DFT results

Ga2NP in P3m1, ordered, space group P3m1, 38% unlike pairs by DFT-PBE -> calculated density 4.750 g/cm^3, mean nearest-neighbour (NN) spacing 2.097 Å, a 3.556 Å, cell length c 23.55 Å
PtTi6ZrSi8 in Pm by DFT (LDA) -> density of states within about 0.4 eV of the Fermi energy 0.534 states/eV per atom
NiPdSi2 in Pmn21 by DFT-PBEsol -> density of states at the Fermi level 0.294 states/eV per atom
Ni3Pt3CoMn in P4mm by DFT-r2SCAN (remark: doubtful: it includes the strain energy of another functional's geometry) -> E_form -0.2 eV per atom
GeSi2O6 in C222 by PET-OMAD-S (machine-learned potential) -> volume 15 Å³ per atom
HfTi3O8 in I-42m by DFT-PBEsol -> volume 10 Å³ per atom
Ti2CrN3 in P-3m1, +4.5% shear strain between [1-100] and [0001] by DFT-PBEsol -> net magnetic moment μ 0.3 Bohr magnetons per atom
SrSnS3 in Pnma, +1.5% uniaxial strain along [100] by DFT-PBEsol -> hole effective mass (harmonic mean over directions) 0.810 m0, strain energy per atom 0.650 meV per atom, applied uniaxial stress (σ > 0 for tension) 0.690 GPa